DFT results

| crystal | symmetry | case | theory | remark | result |
|---|---|---|---|---|---|
| cubic TiSrO$_{3}$ | - | +2.25% uniaxial strain parallel to [111] | rigid-ion Morse (force field) | - | ΔE vs. the undeformed cell 5.613 meV/atom; σ (uniaxial, tension positive) 6.587 GPa |
| NaMnSb | P4/nmm | +1% uniaxial strain along [110] | CHGNet 0.3.0 (machine-learned potential) | - | ΔE vs. the undeformed cell 0.226 meV/atom; σ (uniaxial, tension positive) 0.297 GPa |
| rhombohedral Sn$_{2}$GeSi$_{5}$ | R3m | biaxially strained by -1% in the (100) plane | PBE | - | ΔE vs. the undeformed cell 2.249 meV/atom; average of the two in-plane principal stresses (tension taken as positive) -1.499 GPa |
| tetragonal Ga$_{3}$P$_{2}$As | P$\bar{4}$m2 | +0.75% uniaxial strain parallel to [100] | GFN1-xTB (tight binding) | - | ΔE vs. the undeformed cell 0.375 meV/atom; σ (uniaxial, tension positive) 0.694 GPa |
| trigonal WTaS$_{2}$Se$_{2}$ | P3m1 | biaxially strained by -1.5% in the (0001) plane | r2SCAN+rVV10 | - | ΔE vs. the undeformed cell 7.554 meV/atom; average of the two in-plane principal stresses (tension taken as positive) -4.053 GPa |
| trigonal HfSSe | P3m1 | biaxially strained by -1% in the (0001) plane | LDA | - | ΔE vs. the undeformed cell 2.334 meV/atom; average of the two in-plane principal stresses (tension taken as positive) -1.778 GPa |
| cubic perovskite SnBaO$_{3}$ | - | biaxially strained by +3% in the (111) plane | rigid-ion Morse (force field) | - | ΔE vs. the undeformed cell 23.38 meV/atom; average of the two in-plane principal stresses (tension taken as positive) 8.499 GPa |
| hcp Hf | - | +2% uniaxial strain parallel to [11$\bar{2}$0] | PET-OMAD-S (machine-learned potential) | - | ΔE vs. the undeformed cell 2.728 meV/atom; σ (uniaxial, tension positive) 1.988 GPa |
| θ-Al2O3 | C2/m | +0.8% uniaxial strain along [010] | rigid-ion Morse (force field) | - | ΔE vs. the undeformed cell 0.548 meV/atom; σ (uniaxial, tension positive) 2.377 GPa |
| hexagonal Hf$_{2}$N$_{2}$S | P6$_{3}$/mmc | biaxially strained by -1.5% in the (0001) plane | PET-OMat-S (machine-learned potential) | - | ΔE vs. the undeformed cell 8.212 meV/atom; average of the two in-plane principal stresses (tension taken as positive) -6.290 GPa |
| tetragonal Ti$_{2}$BaKO$_{6}$ | P4/mmm | biaxially strained by +0.8% in the (001) plane | SevenNet-0 (machine-learned potential) | - | ΔE vs. the undeformed cell 1.284 meV/atom; average of the two in-plane principal stresses (tension taken as positive) 1.964 GPa |
| triclinic TiGeSi$_{2}$N$_{4}$O$_{2}$ | P1 | -1% uniaxial strain parallel to [010] | PET-OMAD-S (machine-learned potential) | - | ΔE vs. the undeformed cell 0.633 meV/atom; σ (uniaxial, tension positive) -1.482 GPa |
| rhombohedral GaIn$_{3}$Se$_{2}$S$_{2}$ | R3m | biaxially strained by +1% in the (0001) plane | PBE+D3(BJ) | - | ΔE vs. the undeformed cell 1.295 meV/atom; average of the two in-plane principal stresses (tension taken as positive) 0.822 GPa |
| PbCl$_{2}$ | - | nanosheet, uniaxially strained by -0.5% along a shortest lattice vector | PBEsol | - | ΔE vs. the undeformed cell 0.129 meV/atom; uniaxial membrane stress (negative in compression) -0.131 N/m |
| MgCdS2 | P3m1 | -3% uniaxial strain along [11-20], other dimensions held | PBEsol | - | ΔE vs. the undeformed cell 6.201 meV/atom; σ (uniaxial, tension positive) -2.635 GPa |
| AgCrSeTe | R3m | -1.5% biaxial strain in the (0001) plane | SevenNet-0 (machine-learned potential) | - | ΔE vs. the undeformed cell 2.566 meV/atom; average of the two in-plane principal stresses (tension taken as positive) -1.161 GPa |
| monoclinic AlScN$_{2}$ | C2/m | -1% uniaxial strain parallel to [001] | PBE | - | ΔE vs. the undeformed cell 1.117 meV/atom; σ (uniaxial, tension positive) -3.624 GPa |
| orthorhombic AlGa$_{2}$AsSb$_{2}$ | Imm2 | biaxially strained by -1% in the (001) plane | PBE | - | ΔE vs. the undeformed cell 1.654 meV/atom; average of the two in-plane principal stresses (tension taken as positive) -0.895 GPa |
| α-BeCl$_{2}$ | Ibam | +3.6% biaxial strain parallel to (001), zero out-of-plane strain | PET-OMat-S+D3(BJ) (machine-learned potential) | - | ΔE vs. the undeformed cell 2.967 meV/atom; average of the two in-plane principal stresses (tension taken as positive) 0.529 GPa |
| chalcostibite-type CuSbSe$_{2}$ | - | biaxially strained by -2.4% in the (010) plane | PBE | - | ΔE vs. the undeformed cell 6.796 meV/atom; average of the two in-plane principal stresses (tension taken as positive) -1.841 GPa |
| monoclinic NbTaLi$_{2}$O$_{6}$ | C2 | +1% uniaxial strain parallel to [001] | PBEsol | - | ΔE vs. the undeformed cell 0.155 meV/atom; σ (uniaxial, tension positive) 0.968 GPa |
| Ga2AlAs2Sb | P3m1 | +1.5% uniaxial strain along [11-20], other dimensions held | LDA | - | ΔE vs. the undeformed cell 1.983 meV/atom; σ (uniaxial, tension positive) 1.770 GPa |
| trechmannite (AgAsS$_{2}$) | - | biaxially strained by -1% in the (0001) plane | PBEsol | - | ΔE vs. the undeformed cell 0.673 meV/atom; average of the two in-plane principal stresses (tension taken as positive) -0.517 GPa |
| cubic Ti$_{2}$SrPbO$_{6}$ | Fm$\bar{3}$m | +1% uniaxial strain parallel to [001] | PET-MAD-S 1.6+D3(BJ) (machine-learned potential) | - | ΔE vs. the undeformed cell 0.962 meV/atom; σ (uniaxial, tension positive) 2.546 GPa |
| orthorhombic AlInFe$_{2}$Sc$_{4}$ | Pmmm | biaxially strained by +1.2% in the (010) plane | MACE-MPA-0 (machine-learned potential) | - | ΔE vs. the undeformed cell 2.500 meV/atom; average of the two in-plane principal stresses (tension taken as positive) 1.786 GPa |
| altaite (PbTe) | - | +2.4% biaxial strain parallel to (111), zero out-of-plane strain | PBEsol | - | ΔE vs. the undeformed cell 10.91 meV/atom; average of the two in-plane principal stresses (tension taken as positive) 2.163 GPa |
| VWS2Te2 | P3m1 | under biaxial strain of +4.5% in the (0001) plane, other dimensions fixed | r2SCAN+rVV10 | doubtful: it includes the strain energy of another functional's geometry | ΔE vs. the undeformed cell 13.03 meV/atom |
| monoclinic Ni$_{2}$Pd$_{2}$GeSi$_{3}$ | Pm | -0.75% uniaxial strain parallel to [001] | MACE-MPA-0 (machine-learned potential) | - | ΔE vs. the undeformed cell 0.300 meV/atom; σ (uniaxial, tension positive) -0.930 GPa |
| trigonal ZnCdO$_{2}$ | P3m1 | biaxially strained by -0.75% in the (0001) plane | PET-OMAD-S (machine-learned potential) | - | ΔE vs. the undeformed cell 0.731 meV/atom; average of the two in-plane principal stresses (tension taken as positive) -1.115 GPa |
| β-H$_{2}$CdO$_{2}$ | - | biaxially strained by -0.5% in the (0001) plane | MACE-MPA-0+D3(BJ) (machine-learned potential) | - | ΔE vs. the undeformed cell 0.226 meV/atom; average of the two in-plane principal stresses (tension taken as positive) -0.709 GPa |
| hexagonal Sn$_{2}$Mo | P6$_{2}$22 | +1.6% biaxial strain parallel to (0001), zero out-of-plane strain | SevenNet-l3i5 (machine-learned potential) | doubtful: it relaxed to a cell whose proportions differ from the given one's by over 8% | ΔE vs. the undeformed cell 5.893 meV/atom; average of the two in-plane principal stresses (tension taken as positive) 2.787 GPa |
| rhombohedral AlIn$_{4}$As$_{5}$ | R3m | applied [0001]–[1$\bar{1}$00] shear of +4.5% | PET-OMAD-S+D3(BJ) (machine-learned potential) | - | ΔE vs. the undeformed cell 3.679 meV/atom; stress in shear 0.974 GPa |